First-principles data

* hydroxylated m-HfO<sub>2</sub>(-111) with terminal and bridging OH coverages of 2.3 and 2.3 nm⁻², surface Hf atom (bonded to 6 O, and to Cl of the adsorbate; 1.8 Å below the adsorbate-free surface's top heavy atom) beside intact adsorbed AlMe2Cl, adsorbed at an areal density of 0.76/nm²: HSE06 ΔSCF on r2SCAN+rVV10 geometries (remark: its lab check passed, but had no case like this; less sure for a transition metal in a compound) Hf 4f7/2 binding energy shift relative to the substrate peak 0.14 eV